Simulation summary

compound, space group, system, method, density of states N(E) averaged over approximately EF ± 0.2 eV [states/eV per atom]
tetragonal ordered Hf0.5Ti0.5CuGe, "I4mm, no. 107", "(100) surface plane, 7.4 Å slab", RPBE, 0.608